BiZrCl2 in P-1 by DFT-HSE06 -> calculated band gap 0.78 eV
LiPtF5 in C2/c by DFT-r2SCAN -> energy above hull 44 meV/atom, cohesive energy 3.65 eV/atom, density 5.27 g/cm³, formation energy with spin-orbit coupling -2.004 eV/atom
Y2Ni2Zn15 in R-3m by DFT-r2SCAN -> absorption of a small sphere in water (400 to 700 nm) 16 μm²/μm³, absorption of a small sphere in water (700 to 1350 nm) 4.4 μm²/μm³
Sr2Rh4CuSn3 in P-4m2 by DFT-r2SCAN -> bulk modulus 102 GPa
SnN2F4 in P-1 by r²SCAN+rVV10 -> electrons per atom (filled shells, F 2p) 5.6, band centre from the valence band top (filled shells, F 2p) -1.94 eV
CrCo5 in Cm by DFT-r2SCAN -> net moment 0.92 μB per atom
La3AcCu2O8 in P4mm by r²SCAN shifted to the HSE06 gap -> refractive index at 589 nm (across c) 2.73, refractive index at 589 nm (along c) 2.04
MnFeCrO4 in P4122 by DFT-HSE06 -> calculated band gap 2.68 eV
chalcostibite-type CuSbSe2 by r²SCAN+rVV10 -> hole mass (along a) 1.4 m_e, hole mass (along b) 1.5 m_e, hole mass (along c) 2.3 m_e
C14H11Cl2N in P21 by r²SCAN+rVV10 shifted to the HSE06 gap -> refractive index at long wavelengths 1.93, electronic permittivity 3.74, refractive index at 589 nm 2.08, birefringence at long wavelengths 0.069, birefringence at 589 nm 0.174, Abbe number 6.3
In3O3N in R-3m by DFT-r2SCAN -> bulk modulus 161 GPa
Cs3As2 in C2/c by r²SCAN+rVV10 -> field gradient Vzz (As) 15.7 ×10²¹ V/m², field gradient's asymmetry (As) 0.48, quadrupole coupling size (As) 118 MHz, highest NQR line (As) 61.4 MHz